First-principles data

- Li$_{2}$VSe$_{2}$ (space group Fmm2), +1% biaxial strain in the (001) plane: GGA-PBEsol net magnetic moment μ 0.60 Bohr magnetons per atom
- CoC2N2S2, sheet, +1.5% uniaxial strain in its plane, at right angles to a shortest lattice vector: GGA-PBE lowest Γ-point phonon frequency excluding acoustic modes (imaginary reported as negative) -59.92 cm-1
- ordered Rb$_{0.5}$Na$_{0.5}$F (space group R-3m): HSE06@PBE computed electronic band gap 7.68 eV
- GaAl$_{2}$As$_{3}$ (space group Imm2), +3% biaxial strain in the (001) plane: GGA-PBEsol unit cell dimension a 4.144 angstrom, unit-cell parameter b 12.43 angstrom, unit-cell parameter c 5.508 angstrom, D$_{calc}$ 4.079 g/cm³, nearest-neighbor distance averaged over all atoms 2.485 angstrom, minimum distance from As to its nearest neighbors 2.484 angstrom
- Ti$_{4}$NiCu$_{3}$Al$_{4}$ (space group Pm), +0.75% biaxial strain in the (001) plane: GGA-PBE net magnetic moment μ 0.35 Bohr magnetons per atom
- zinc-blende SnC (space group F-43m): GGA-PBEsol unit cell dimension a 5.027 angstrom, D$_{calc}$ 6.833 g/cm³, nearest-neighbor distance averaged over all atoms 2.177 angstrom
- TiCoNiSi6 (space group P3m1), -2% uniaxial strain along [1-100]: GGA-PBEsol (remark: doubtful: the average over energy may be far from the value at the Fermi level itself, and can even change the other way) density of electronic states g(E) within roughly 0.2 eV on either side of the Fermi level 0.249 states/eV per atom
- LaRhSi$_{3}$ (space group I4mm): GGA-PBE D$_{calc}$ 5.973 g/cm³, nearest-neighbor distance averaged over all atoms 2.547 angstrom, unit cell dimension a 4.284 angstrom, unit-cell parameter c 9.878 angstrom, average nearest-neighbor distance at the 5-coordinate Rh site 2.395 angstrom [experiment: a = 4.269, c = 9.829 Å (BaNiSn3 type, powder x-ray diffraction)]